Computed values

At the r²SCAN+rVV10 level, La$_4$Bi$_2$O in I4mm shows a shear modulus of 32 GPa and a Young's modulus of 83 GPa.